Calculated properties

the reaction SiH2Cl2* → SiHCl2* + H* on Si-terminated NbSi2(10-12) precovered with 9.1 Cl per nm², 1.53 nm² cell
functional: optB88-vdW//rev-vdW-DF2
remark: the same calculation in rev-vdW-DF2 missed its lab check on clean surfaces' barriers; the surface itself rearranges; the layer rearranges into a higher form than its reference, and a lower one may exist; the layer rearranges into a lower form than its reference; the layer has a lower arrangement that the search missed; counts from the reactant's rearranged layer; the top may be too high, as its layer is in a higher form than the reactant's; the search may have missed a lower arrangement of the layer; may include a further rebuilding of the surface; the barrier may be far too high, as the top wasn't joined to the reactant; no saddle, as the path falls straight to the products
maximum of the proposed path's energy profile (separately adsorbed products set to zero): 1.43 eV